Calculated properties

When substitutional antimony next to the carbon interstitial in Si-I (charge -1) is calculated with r2SCAN meta-GGA (remark: such values missed their lab check; one k-point can split like atoms by about 0.3 eV; the frozen core may make Si's shifts 10 to 20% too large), the initial-state chemical shift of the silicon 2p binding energy for one atom 1.4 Å from the centre of the defect, referenced to the perfect lattice is -0.15 eV, the initial-state chemical shift of the silicon 2p binding energy for one atom 1.6 Å from the centre of the defect, referenced to the perfect lattice is -0.79 eV, the mean initial-state Si 2p binding energy shift of 2 atoms at 3.1 Å from the defect centre, relative to the pristine crystal is -0.40 eV, the initial-state chemical shift of the silicon 2p binding energy for one atom 3.3 Å from the centre of the defect, referenced to the perfect lattice is -0.56 eV, the initial-state chemical shift of the silicon 2p binding energy for one atom 3.4 Å from the centre of the defect, referenced to the perfect lattice is -0.56 eV and the Si 2p binding energy shift from the defect-free crystal in the initial-state approximation, for one atom 3.6 Å from the defect centre (lower value of 2 site types at this distance) is -0.39 eV.